Computed values

HISS run on MnFe3Co, (010) film, about 8 Å thick (on the ordered crystal's own axes), with Ni for the outermost Mn (remark: doubtful) finished: work function = 4.72 eV